Simulation summary

With GGA-PBEsol, we obtain for adsorbed atomic P on the (111) surface of Cu (space group Fm-3m) (unreconstructed, with the A step (close-packed, with a square microfacet), on the vicinal (557) surface with terraces 12.4 Å wide, one P per 7.6 Å of step, with P in the terrace's middle, in an hcp hollow, bonded to 3 Cu of the terrace) (remark: converged only to about 0.04 eV) a work-function shift Δφ with respect to the clean surface of 0.14 eV.